Computed values

r²SCAN+rVV10 gives TiAlSe3 in No. 11 an E_f of -1.15 eV atom⁻¹.
AFQMC on cohesion (against r²SCAN) predicts that hexagonal LiI has a change in cohesive energy on going from DFT to auxiliary-field QMC of 0.14 eV atom⁻¹.
r2SCAN gives NiMnCrNbTi in No. 123 an E_f of -0.07 eV atom⁻¹.
r2SCAN predicts that Nb2ScO6(11-1) surface in No. 14 has a work function φ of 4.41 eV.
r²SCAN+rVV10 gives HfO5C2 in No. 52 a magnetization M of 0.00 μB per atom.
r2SCAN predicts that Y2C3N6 in No. 12 has an incompressibility of 109 GPa.
r2SCAN gives Zn2HgSe2I2 in No. 42 a magnetization M of 0.00 μB per atom.
HSE06 gives Y2PtGeRu2O12 in No. 149 a calculated VBM–CBM gap of 2.05 eV.